HfTiI8 (space group P2), -1% uniaxial strain along [100] by PBE (remark: doubtful) => mean electron mass 2.32 m_e
cesium rubidium tin fluoride (CsRbSnF₆) (space group P3m1, trigonal), (101̄0) plane strained biaxially by +2%, remaining dimensions unchanged by PBEsol => mean electron mass 0.66 m_e
LaSi₂TaO₈ (space group I4̄m2, tetragonal) by PBE (remark: doubtful) => mean electron mass 2.31 m_e
lithium gallium aluminum oxide (Li₂GaAlO₄) (space group C2/m, monoclinic) by LDA => mean electron mass 0.48 m_e
fluorite TiO2 (space group Fm-3m) by PBE+rVV10L => mean electron mass 0.72 m_e; vs lab value: TiO2 (anatase, I41/amd): electron mass 1 m_e (single crystal)
gallium(II) sulfide (space group P6₃mc, hexagonal), +2.25% [11̄00]/[112̄0] shear strain by PBE+D3(BJ) => mean electron mass 0.47 m_e
MgCdTi2O6 (space group R3), -1.2% uniaxial strain along [1-100] by PBE (remark: doubtful) => mean electron mass 2.72 m_e
GeSi₃O₈ (space group C2, monoclinic) by r²SCAN => mean electron mass 0.57 m_e
NaAuRe2O8 (space group I-4) by PBE => mean electron mass 0.74 m_e
Na₄H₃F (space group Pm3̄m, cubic), +1% uniaxial strain parallel to [110] by PBEsol => mean electron mass 0.46 m_e
Rb₂KAsF₆ (space group Fm3̄m, cubic), constrained to the Rb₂KInF₆ lattice by PBEsol (remark: doubtful) => mean electron mass 1.28 m_e
Al₃PAs₂ (space group Imm2, orthorhombic) by RPBE (remark: doubtful) => mean electron mass 0.34 m_e
γ-trilithium phosphate by r²SCAN => mean electron mass 0.64 m_e
SnSiO₄ (space group Pmn2₁, orthorhombic), -1% (001) biaxial strain by PBE+D3 => mean electron mass 0.29 m_e
BaZnF₂Cl₂ (space group R3̄m, rhombohedral) by PBEsol => mean electron mass 0.67 m_e
scandium aluminate (space group R32, rhombohedral), +2% uniaxial strain parallel to [0001] by vdW-DF => mean electron mass 1.92 m_e
calcium sulphate (space group F4̄3m, cubic) by PBE => mean electron mass 0.70 m_e
Au₄SSe (space group Amm2, orthorhombic) by PW91 (remark: doubtful: the gap is so narrow that the bands may be inverted) => mean electron mass 0.11 m_e
gallium aluminum oxide (GaAl₃O₆) (space group Cm, monoclinic), +1.6% uniaxial deformation along [001], cell otherwise fixed by PBEsol => mean electron mass 0.34 m_e
Y₂GeSiO₇ (space group Cm, monoclinic) by PBEsol => mean electron mass 0.47 m_e
Cu₆Hg₃As₄S₁₂ (space group R3, rhombohedral) by PBEsol => mean electron mass 0.09 m_e
lutetium gallium oxide (LuGa₃O₆) (space group Cm, monoclinic) by r²SCAN => mean electron mass 0.31 m_e
anatase-type zirconium dioxide by LDA => mean electron mass 0.59 m_e
tungsten molybdenum oxide (W₃MoO₁₂) (space group I4mm, tetragonal), +1.6% uniaxial strain parallel to [001] by MS2 (remark: doubtful) => mean electron mass 0.24 m_e